r²SCAN run on Y₂Pd₂Ag₃ in C2/m, no. 12 finished: ΔH_f = -0.53 eV atom⁻¹
r²SCAN run on K₂NdP₅O₁₅ in Cc, no. 9 finished: ΔH_f = -2.61 eV atom⁻¹
r²SCAN run on FeRhSi in P4/nmm, no. 129 finished: mean atomic volume = 12.7 Å³ per atom
r²SCAN run on CePuRh2P2 in P-3m1 finished: electronic density of states N(E_F) with SO coupling = 0.30 per eV per atom
r2SCAN+U run on Mn₃Pa₂O₈ in C2/m, no. 12 finished: E_above_hull = 92 meV atom⁻¹, ρ = 7.24 g/cm³, ΔE_f with SOC = -2.999 eV atom⁻¹
r²SCAN run on MnNi₇ in Fm3̄m, no. 225 finished: bulk elastic modulus = 204 GPa
r²SCAN run on Ba₂Ag(PO₄)₂ in C2/m, no. 12 finished: shear modulus G = 24.3 GPa, Young modulus = 64.4 GPa, Poisson ratio (ν) = 0.33, ρ = 4.38 g/cm³, bulk modulus under hydrostatic loading = 61.8 GPa, universal anisotropic index = 1.3
r2SCAN+rVV10 run on Rb6OBr4 in R-3c finished: EFG tensor eigenvalue V_zz for Rb = -5.66 ×10²¹ V/m², (V_xx − V_yy)/V_zz at the Rb site = 0.45, magnitude of C_Q(Rb) = 18.3 MHz, highest ν_NQR(Rb) = 9.44 MHz, EFG tensor eigenvalue V_zz for O = -0.11 ×10²¹ V/m², (V_xx − V_yy)/V_zz at the O site = 0.00
r2SCAN+rVV10 run on W₃MoTe₄Se₄ in P3m1, no. 156 finished: EFG tensor eigenvalue V_zz for Mo = -8.59 ×10²¹ V/m², (V_xx − V_yy)/V_zz at the Mo site = 0.00, magnitude of C_Q(Mo) = 4.57 MHz, highest ν_NQR(Mo) = 1.37 MHz
r2SCAN+rVV10 run on Sr6Bi2SbI3 in C2/m finished: magnitude of C_Q(Sb) = 79.0 MHz, highest ν_NQR(Sb) = 23.7 MHz
r2SCAN+rVV10 run on Ba5In4Sb6 in Pmmn finished: splitting of the top two valence bands = 0.34 eV
r2SCAN+rVV10 run on Fr₂CoCrS₄ in Fddd, no. 70 finished: E_above_hull = 0.0 meV atom⁻¹, ρ = 4.82 g/cm³, ΔE_f with SOC = -1.033 eV atom⁻¹